DFT-PBEsol run on β-K2CO3 [C2/c], neutral O vacancy (site 2 of 2), 36-atom cell, from the pure elements finished: defect formation energy = 4.81 eV